Simulation summary

With DFT (r2SCAN), we obtain for orthorhombic HfCrMn in Imma a plasma frequency of 3.37 eV, a root mean square (RMS) electron velocity on the Fermi surface of 2.91 ×10⁵ m/s, a ρ·λ of 13.2 ×10⁻¹⁶ Ω m², a smallest intraband plasma frequency of 3.01 eV, a maximum plasma frequency of 3.85 eV and a best-axis ρλ of 10.2 ×10⁻¹⁶ Ω m².
With DFT (r2SCAN), we obtain for orthorhombic La<sub>3</sub>Ag<sub>3</sub>Ga<sub>8</sub> in Immm an abs. cross section per particle volume (small sphere in water, 400–700 nm) of 11 μm²/μm³ and an abs. cross section per particle volume (small sphere in water, 700–1350 nm) of 3.6 μm²/μm³.
Calculations on orthorhombic CsPrMo<sub>2</sub>O<sub>8</sub> in Pccm with DFT (r2SCAN) yield a number of electrons in occupied 5p states per Cs atom of 6.0, a DOS-weighted average of E − E<sub>VBM</sub> over occupied Cs 5p states of -5.82 eV, a number of electrons in occupied 5d states per Pr atom of 1.1, a DOS-weighted average of E − E<sub>VBM</sub> over occupied Pr 5d states of -2.75 eV, a number of electrons in occupied 4d states per Mo atom of 3.4 and a DOS-weighted average of E − E<sub>VBM</sub> over occupied Mo 4d states of -3.57 eV.
Calculations on hexagonal Hf<sub>4</sub>Ti<sub>3</sub> in P6<sub>3</sub>/m with DFT (r2SCAN) yield a net spin moment of 0.00 Bohr magnetons per atom.
Calculations on triclinic C<sub>12</sub>H<sub>12</sub>CdI<sub>2</sub>N<sub>6</sub> in P-1 with r2SCAN+rVV10 yield a ΔH<sub>f</sub> of -0.02 eV per atom.
With r2SCAN+rVV10, we obtain for triclinic CsLi<sub>2</sub>OsCl<sub>8</sub> in P-1 a nearest-neighbour bond length d(Li–Cl) of 2.25 Å, a nearest-neighbour bond length d(Os–Cl) of 2.28 Å and a nearest-neighbour bond length d(Cs–Cl) of 3.55 Å.
Calculations on CaLaGa3OS6 in P21 with r2SCAN shifted to the HSE06 gap yield a refractive index n along [010] at λ = 589 nm of 2.28, a refractive index at 589 nm for light polarized along c of 2.28 and an index of refraction for a-polarized light (589 nm) of 2.38.
With r2SCAN+rVV10, we obtain for monoclinic K<sub>2</sub>SrNpBr<sub>8</sub> in P2/m a nearest-neighbour bond length d(Np–Br) of 2.74 Å, a nearest-neighbour bond length d(Sr–Br) of 2.92 Å and a nearest-neighbour bond length d(K–Br) of 3.12 Å.
With DFT (r2SCAN), we obtain for orthorhombic V<sub>3</sub>Rh<sub>2</sub>Ir in Cmmm a bulk modulus B<sub>0</sub> of 234 GPa.
Calculations on orthorhombic KH<sub>2</sub>SCl in Pmma with r2SCAN+rVV10 yield a m<sub>e</sub>* along c of 0.47 m_e, a b-axis electron effective mass of 0.49 m_e and an effective mass of electrons along the crystallographic a axis of 0.51 m_e.
Calculations on triclinic C<sub>28</sub>H<sub>32</sub>N<sub>2</sub>O<sub>4</sub>S<sub>4</sub> in P-1 with r2SCAN+rVV10 yield a nearest-neighbour bond length d(C–H) of 1.08 Å, a nearest-neighbour spacing d(C–C) of 1.39 Å, a nearest-neighbour bond length d(O–S) of 1.44 Å, a nearest-neighbour bond length d(C–N) of 1.46 Å and a nearest-neighbour bond length d(C–S) of 1.75 Å.
Calculations on tetragonal Mg<sub>3</sub>InGa<sub>12</sub> in P4/mmm with DFT (r2SCAN) yield a bare Drude plasma energy of 8.53 eV, a lowest bare plasma energy over all polarisations of 7.81 eV, a lowest plasmon frequency of 13.41 eV, a localised surface plasmon Q factor (−ε<sub>1</sub>/ε<sub>2</sub>) for 633 nm light of 2.4, an α<sub>s</sub> (opaque sample) of 10 % and a T<sub>lum</sub> (film thickness 10 nm) of 10 %.